First-principles data

Task: estimate the rev-vdW-DF2 result for tetragonal LaPdGe2Si [I4mm, No. 107].
Answer: V/N 20.2 Å³ per atom

Q: What does r²SCANh give for a fluorine substitutional on oxygen in rhombohedral MgCoO3 [R-3, No. 148] (1 in every 24 substituted) (remark: doubtful: the cells may differ in a second way, such as a distortion that only some of them made, so their differences needn't come from the stated change)?
A: The theoretical largest spacing between adjacent energy levels near the Fermi level is 1.740 eV and the theoretical ε(lowest unoccupied) − ε(highest occupied) is 1.740 eV.

Q: What does HSE give for a selenium substitutional on tellurium in hexagonal Y6ZnTe2 [P-62m, No. 189] (1 in every 6 substituted)?
A: The DOS within ~0.4 eV of E_F is 0.937 states/eV per atom.

Task: estimate the rVV10 result for a sheet of monoclinic ordered AgBr0.5Cl1.5 [Pm, No. 6] (thickness of 3 layers).
Answer: cleaving energy 0.36 J m⁻²

Q: What does r²SCAN give for Cu substituting for Au (14-fold site) in CaNi4Au8 [C2/m] (1 in 16)?
A: The substitution energy E_sub is 0.29 eV.

Task: estimate the r²SCAN result for a neutral arsenic vacancy in rhombohedral ordered AlP0.5As0.5 [R-3m, No. 166] (cell size N_atoms = 32).
Answer: mean radial displacement of the defect's first coordination shell (positive outward) 0.157 Å and maximum displacement of a host atom from its unrelaxed position 0.179 Å

Task: estimate the HSE12 result for a (100) film of CaPdBi (thickness t ≈ 11 Å (ordered-cell indices), Zn substitution at the outermost Bi sites).
Answer: electron work function 3.24 eV

Task: estimate the PET-OMat-S (machine-learned potential) result for monoclinic Mg2CoCu3O6 [Pm, No. 6].
Answer: Debye characteristic temperature from elastic data 467.0 K